First-principles data

- BaRh₂GeAs (I4mm, no. 107): r²SCAN V/N 21.6 Å³ per atom
- diyttrium tritelluride (Pnma, no. 62), gap: HSE06, wavelength: 589, thickness: 500: an independent-particle absorption spectrum (r2SCAN+rVV10, shifted to HSE06's gap) calculated offset of the absorption edge above E_g 0.60 eV, spread in the absorption edge across light polarizations 0.16 eV, absorption coefficient at 589 nm 13.24 per μm, maximum theoretical power conversion efficiency (PCE) of a solar absorber layer 500 nm thick 12.8 %, n(589 nm) 3.51, Δn at 589 nm 0.119
- ordered In₀.₅Al₀.₅S (I4/mcm, no. 140): r2SCAN, harmonic min. optical phonon freq. at Γ (DFT-r2SCAN, neg. if imag.) -68 cm-1, highest q = 0 phonon frequency from the analytic part of the r2SCAN dynamical matrix 496 cm-1, lowest cell-doubling phonon frequency (r2SCAN, negative if imaginary) -52 cm-1, largest imaginary phonon frequency (r2SCAN, given as negative, 0 if none) -68 cm-1, maximum phonon frequency (r2SCAN) 496 cm-1
- U3Ni3Bi4 (I-43d): r²SCAN V/N 22.4 Å³ per atom